DFT results

At the PET-MAD-S 1.6 (machine-learned potential) level, a (11-20)-oriented surface of Cd2AsBr in #156 (6.7 Å film) shows an E_surf of 0.27 J m⁻². According to DFT (r2SCAN), a (11-20)-oriented surface of YKS2 in #166 (6.1 Å film) has an E_surf of 0.85 J m⁻². According to DFT-PBE, a (10-10)-oriented surface of moncheite (PtTe2) (3.5 Å film) has an E_surf of 0.25 J m⁻². According to DFT-PBEsol, a (10-10)-oriented surface of NiAs-type NiBi (10.7 Å film) has an E_surf of 0.87 J m⁻². According to DFT-PBEsol, a (11-20)-oriented surface of YCuOS in #160 (11.4 Å film) has an E_surf of 0.97 J m⁻². According to PET-OMat-S (machine-learned potential), the (110) surface of ZnTe in F-43m (17.2 Å film) has an E_surf of 0.24 J m⁻². Measurements on it find a surface energy of 0.56 J/m² ((110) face, fracture energy, fracture experiments). According to vdW-DF-cx, a (001)-oriented surface of ordered Ge0.5Si0.5O2 in #14 (7.1 Å film) (remark: doubtful: it includes the strain energy of another functional's geometry) has an E_surf of 2.00 J m⁻². According to DFT-PBE, a (010)-oriented surface of B27 TiSi (3.6 Å film) (remark: doubtful: it includes the strain energy of another functional's geometry) has an E_surf of 1.96 J m⁻². At the DFT-PBEsol level, a (100)-oriented surface of Al5Zn2 in #12 (9.4 Å film) (remark: doubtful: it includes the strain energy of another functional's geometry) shows an E_surf of 0.99 J m⁻². According to RPBE, a (11-20)-oriented surface of GaInLi3 in #160 (9.2 Å film) has an E_surf of 0.63 J m⁻². According to PW91, a (100)-oriented surface of orthorhombic AlYO3 (5.3 Å film) (remark: doubtful: it includes the strain energy of another functional's geometry) has an E_surf of 1.49 J m⁻². According to PW91, a (010)-oriented surface of ZnMg2Si3N6 in #8 (13.8 Å film) (remark: doubtful: it includes the strain energy of another functional's geometry) has an E_surf of 0.90 J m⁻².